crystal & space group & system & functional & remark & ionisation energy [eV] \\
\hline
inverse perovskite potassium auride oxide & - & (210) face, terminated by half a layer of KAu over K2O, from the bulk band edges & r2SCAN+rVV10 & - & 2.6 \\
PbSe3 & P21/m & (001) face, terminated by Se over Pb, from the bulk band edges & r2SCAN+rVV10 & - & 4.8 \\
zinc orthogermanate & R-3 & (10-11) face, terminated by O (out of ZnO) over Zn, Zn, O, Ge, 2 O and O, from the bulk band edges & r2SCAN & - & 7.8 \\
In6O12Te & R-3 & (21-34) face, terminated by O over In6TeO10, from the bulk band edges & HSE06 & - & 7.6 \\
Nd(NH2SO3)3·2H2O & P-1 & (010) surface, ending in 3 H over NH2O, O, N, O, H, HSO, O, S, O and NHSO, from the bulk band edges & HSE06 & 4f levels left out & 8.1 \\
Ag2BGaSe4 & I-4 & (110) face, terminated by Se over AgGa, from the bulk band edges & r2SCAN & - & 5.6 \\
C8H10K2N2Zn & C2/c & (11-1) surface, ending in H over half a plane of H, H and C, from the bulk band edges & HSE06 & - & 6.0 \\
BaC2N4Zn & Pbca & (100) face, terminated by Zn over N, from the bulk band edges & r2SCAN & - & 5.1 \\
Ge2MgO5 & C2/c & (110) face, terminated by O over MgGeO, from the bulk band edges & HSE06 & - & 8.5 \\
jadeite (NaAlSi2O6) & C2/c & (110) surface, ending in O over AlO, from the bulk band edges & HSE06 & - & 8.7 \\
CoF6MgSr & P-31c & (10-10) face, terminated by Co (out of MgCo) over half a layer of F, half a layer of F, Mg (out of MgCo) and Sr2F4, from the bulk band edges & r2SCAN+U & - & 6.1 \\
Al2F9Fe & P-3m1 & (10-10) face, terminated by half a layer of F over AlF, 2 F and FeF, from the bulk band edges & HSE06 & - & 12.5 \\
CdLi2O4Si & Pmn21 & (120) face, terminated by Li over CdO, O and LiO2, from the bulk band edges & r2SCAN & - & 6.0 \\
AsRhV & Pnma & (100) face, terminated by V over Rh, from the bulk band edges & r2SCAN & - & 3.9 \\
Na2SO4·8H2O & P-1 & (111) face, terminated by half a layer of O2H2 over NaH2, from the bulk band edges & r2SCAN+rVV10 & - & 7.4 \\
As2Ge3P & C2/m & (20-1) face, terminated by P over 2 As, from the bulk band edges & r2SCAN+rVV10 & - & 4.8 \\
calcium dioxide & Pna21 & (110) face, terminated by O over O and CaO, from the bulk band edges & HSE06 & - & 6.0 \\
AlAsGa2Te3 & Cm & (001) face, terminated by half a layer of Ga over Te, from the bulk band edges & r2SCAN+rVV10 & - & 5.1 \\
Ag3N5O6 & Cmc21 & (010) face, terminated by 2 O over Ag, from the bulk band edges & HSE06 & - & 6.6 \\
ordered CdTe0.25Se0.75 & Pmm2 & (010) face, terminated by CdSe over CdSe and CdSe, from the bulk band edges & HSE06 & - & 5.9 \\
CrLa2S6Sc & P21/c & (001) face, terminated by half a layer of La2S2 over 2 S, ScCr, 2 S and La2S2, from the bulk band edges & HSE06 & - & 5.3 \\
AlF6InV & P312 & (11-20) face, terminated by F over F and F, from the bulk band edges & HSE06 & - & 5.3 \\
Ba3GaSb3 & Pnma & (100) surface, ending in 3 Ba (out of Ba3Sb3) over 3 Sb (out of Ba3Sb3), 2 Ga, Ba3Sb3, Ba3Sb3, 2 Ga, Ba3Sb3, Ba3Sb3 and 2 Ga, from the bulk band edges & r2SCAN+rVV10 & - & 3.1 \\
Ag3AlGa2Se6 & I-4 & (110) face, terminated by 3 Se over Ag3GaAl2, from the bulk band edges & r2SCAN & - & 5.8 \\